First-principles data

## β-PbF2(111) slab, reaction Pb(py)* + pyridine(g) → Pb(py)2* (py = pyridine) at a top Pb atom (originally bonded to 7 F), 1.35 nm² supercell
HSE06-D3(BJ)//r2SCAN+rVV10 results
remark: not checked against measurements; a state may be metastable; crowded by its periodic images
ligand uptake energy (negative = exothermic): -0.48 eV

## ScF3(100) at its fivefold site, reaction Sc(dmae)2* + F* + Hdmae(g) → Sc(dmae)3* + HF(g) (dmae = 2-dimethylaminoethoxide) at a top Sc atom (originally bonded to 5 F), 1.62 nm² supercell
rev-vdW-DF2//r2SCAN+rVV10 results
remark: not checked against measurements; a state may be metastable; crowded by its periodic images; includes a rearrangement of the surface
ligand uptake energy (negative = exothermic): -0.20 eV